First-principles data

Compound	Case	Theory	⟨d(Si–O)⟩ over 3 O neighbors of the defect Si [Å]
sapphire (Al2O3)	Si_Al-Si_Al pair, defect charge -2, C3 point symmetry	PBEsol at r2SCAN's lattice	1.645